Y2NbVO8 in No. 82 by PET-MAD-S 1.6 (machine-learned potential) => volume 12.2 Å³ per atom
SiSSe in No. 46, (010) in-plane biaxial strain of +2% by PET-OMAD-S+D3(BJ) (machine-learned potential) (remark: doubtful: it relaxed to a cell whose proportions differ from the given one's by over 8%) => volume 23.8 Å³ per atom
Sc4HfTiIr6 in No. 12, (100) in-plane biaxial strain of -1% by r²SCAN => volume 16.3 Å³ per atom
NaLi2MoF6 in No. 148, ε_[0001] = -1.5%, uniaxial by r²SCAN => volume 11.9 Å³ per atom